Calculated properties

r2SCAN+rVV10 on r2SCAN geometries predicts that cleavage through a sheet of Nb on Mo sites in the (001) plane of molybdenum disilicide (#139) (C11b structure with 2.44 Nb atoms per nm² (equivalently 1 per 4 2D primitive cells), neutral cell, separation between planes 1.33 Å apart, both cleavage faces terminated by Si) (remark: not checked against measurements) has a change in work of separation per Nb solute atom vs. the undoped crystal, without surface relaxation of -0.13 eV, a critical stress σ_c for rigid cleavage, estimated at the r²SCAN peak-stress opening of 35.6 GPa and a relative change in maximum cleavage stress with respect to the pristine crystal, estimated at the separation where the r²SCAN traction peaks of -2.1 %.